Computed values

Formula	Symmetry	Theory	Equilibrium electron-hole pair density of the undoped crystal at 300 K [cm^-3]	Equilibrium electron-hole pair density of the undoped crystal at 600 K [cm^-3]	Equilibrium electron-hole pair density of the undoped crystal at 900 K [cm^-3]
Ba3In2O5Te	P4/mmm, tetragonal	HSE06+SOC	3.1e+15	4.6e+17	3.3e+18